HSE06 run on tetragonal VIr₂Zn (P4/mmm), +2% biaxial (001) strain at constant perpendicular cell length finished: lowest optical phonon at the zone centre (negative if imaginary) = 61.66 cm⁻¹